Calculated properties

According to rSCAN, V_O^{×} (site 3 of 4) in Mg5ZnO6 (P2/m, monoclinic) (pure-element reservoirs, 24-atom supercell) (remark: doubtful: it includes the strain energy of another functional's geometry) has a formation energy of 6.16 eV.
At the DFT-PBE level, the (100) surface of HfNi2Si2 (I4/mmm) (5.6 Å film) shows a work function of 4.71 eV.
At the DFT-PBEsol level, B20 PtAl(001) (P2_13, cubic) (9.7 Å slab) shows a surface energy of 1.66 J/m².
Experimentally, bulk AlP (zincblende, F-43m) has a band gap of 2.45 eV (298 K, indirect). At the DFT-HSE06 level, the (110) surface of zinc-blende AlP (F-43m) (5.8 Å film) shows a calculated band gap of 1.09 eV.
At the DFT-r2SCAN level, B2 PdCu shows a mean Fermi velocity of 4.157 10⁵ m/s.
At the MACE-MPA-0 (machine-learned potential) level, HfTiSi2(010) (P2_1/m, monoclinic) (5.5 Å slab) shows a surface energy of 1.83 J/m².
According to PBE+D3(BJ), Hf4S5ClSe2 (Cm) (close pair) has an interaction energy of the pair (negative for attraction) of 0.011 eV.
According to DFT-r2SCAN, AgIn (Pm) has a formation energy of -0.01 eV per atom.
According to PBE+D3(BJ), In_W (next to 6 S) in W2S3Te (P-3m1, trigonal) (with 8.33% indium) has a lattice constant a of 3.281 Å, a lattice constant c of 24.97 Å, a mean distance from the doped site to its 6 nearest neighbours of 2.622 Å and a change in volume per atom of 2.182 %.
According to revPBE, MgHgS2(11-20) (R3m, rhombohedral) (6.2 Å slab) has an electron affinity of 4.00 eV.
At the TPSS level, In3PAs2(110) (C222_1, orthorhombic) (11.4 Å slab) shows an electron affinity of 3.84 eV.
According to DFT-PBEsol, In3GaTe4 (I-42m, tetragonal) has a calculated gap between filled and empty levels of 0.000 eV.
According to DFT-r2SCAN, TiTaVC3 (I4mm) has a volume of 10.2 Å³ per atom.
At the DFT-PBE level, a (100)-cut slab of TiMoSi2 (thickness t ≈ 8 Å (ordered-cell indices), Ta substitution at the outermost Ti sites) shows a density of states within about 0.2 eV of the Fermi level of 0.601 states/eV per atom.
At the MACE-MPA-0 (machine-learned potential) level, MgCd2ZnTe4 (I-4, tetragonal) shows a bulk modulus of 36 GPa.
At the SevenNet-l3i5 (machine-learned potential) level, CoCuAl (F-43m) shows a bulk modulus of 137 GPa.
According to DFT-PBEsol, Ti5NbN6(100) (C2/m, monoclinic) (13.5 Å slab) has a density of states within about 0.2 eV of the Fermi level of 0.395 states/eV per atom.
According to EAM (force field), L12 Au3Cu(111) (6.9 Å slab) has a surface energy of 1.26 J/m².
According to rev-vdW-DF2, a two-dimensional structure of rhombohedral boron nitride (3 ML) (remark: doubtful) has an ionization potential of 5.76 eV.
At the rev-vdW-DF2 level, a two-dimensional structure of HfSn2SSe5 (Cm, monoclinic) (1-layer) shows an ionization potential of 6.07 eV.
According to PET-MAD-S 1.6+D3(BJ) (machine-learned potential), Hf2GeSi3N8 (Pm) has a formation energy of -1.15 eV per atom.
At the PET-MAD-S 1.6+D3(BJ) (machine-learned potential) level, the (010) surface of PtPdTe4 (P21/c) (10.2 Å film) shows a surface energy of 0.40 J/m².
According to DFT-PBEsol, Bi7Sb (R-3m, rhombohedral) (distant dopant pair) (remark: doubtful) has a density of states within about 0.4 eV of the Fermi level of 0.218 states/eV per atom.
At the DFT-PBEsol level, Ag substituting for Cu (3-fold site) in covellite CuS (P63/mmc) (16.7% Ag) shows a lattice constant a of 3.848 Å, a lattice constant c of 16.09 Å, a mean distance from the doped site to its 3 nearest neighbours of 2.222 Å and a change in volume per atom of 5.067 %.
At the DFT-PBEsol level, Mn2InB2 (Cmmm, orthorhombic) shows a volume of 10.2 Å³ per atom.
Experimentally, InAs (zincblende, F-43m) has an electron affinity of 4.9 eV (298 K). At the HSE06+D3(BJ) level, wurtzite indium arsenide(10-10) (7.4 Å slab) shows an electron affinity of 3.82 eV.
In experiments on undoped AlN (adamantine, P63mc), the band gap is 6.2 eV (300 K). According to PBE+D3(BJ), C_N in wurtzite aluminum nitride (1 out of 18) has a calculated widest gap near the Fermi level of 3.597 eV and a calculated gap between filled and empty levels of 0.303 eV.
At the DFT-PBE level, As_Pd^{×} (next to 2 As and 2 P) in Sr2Pd4As2SbP (P4mm, tetragonal) (30 atoms per supercell) shows a mean outward shift of the defect site's first shell of neighbours of 0.221 Å and a largest shift of a host atom of 0.476 Å.
According to DFT-PBEsol, W2MoN3 (Cm, monoclinic) has a density of states within about 0.2 eV of the Fermi level of 0.522 states/eV per atom.
At the DFT-PBEsol level, beta-NaFeO2-type lithium indium diselenide(010) (8.4 Å slab) shows a surface energy of 0.40 J/m².
According to PBE+D3(BJ), a two-dimensional structure of WMo2S6 (Cm, monoclinic) (1-layer) has an ionization potential of 5.82 eV.
According to DFT-r2SCAN, Cd substituting for Al in CuAu-ordered AlGaAs2 (P-4m2) (1 in 8) has a lattice constant a of 4.034 Å, a lattice constant c of 5.704 Å, a mean distance from the doped site to its 4 nearest neighbours of 2.589 Å and a change in volume per atom of 1.199 %.